First-principles data

When BaPbMgN6Ge6O6 in R3 is calculated with revTPSS, the calculated bandgap is 2.91 eV. When the (110) surface of NiSn6Bi in C2/m (17.1 Å film) is calculated with HSE06 hybrid DFT, the calculated bandgap is 0.00 eV. We ran HSE06 hybrid DFT on La2ZnIn in P4/mmm and found that its calculated bandgap is 0.00 eV. We ran DFT (PBEsol) on MnSbTe (001) in P21/c, no. 14 (5.9 Å film) and found that its calculated bandgap is 0.00 eV. When In3P2As in P63mc, no. 186 is calculated with HSEsol, the calculated bandgap is 0.89 eV. We ran r2SCAN meta-GGA on a (101)-oriented film of CdO (about 10 Å thick, with Mg for the outermost Cd) and found that its calculated bandgap is 1.36 eV. When CsICl6 in R-3m is calculated with DD-RSH-CAM, the calculated bandgap is 4.24 eV. We ran HSE06 hybrid DFT on Cu2FeAlO4 (11-20) in P-3m1, no. 164 (7.0 Å film) and found that its calculated bandgap is 1.47 eV. When the (010) surface of Fe9Ge in C2/m (4.0 Å film) is calculated with HSE12s, the calculated bandgap is 0.00 eV. When a (110)-oriented film of MgTiCuIn (about 11 Å thick) is calculated with DFT (PBEsol), the calculated bandgap is 0.00 eV. When BaSbAs (010) in P21/m, no. 11 (8.5 Å film) is calculated with HISS, the calculated bandgap is 0.00 eV. We ran SCAN+rVV10 on PbSn2Te3 (010) in Immm, no. 71 (6.3 Å film) and found that its calculated bandgap is 0.77 eV.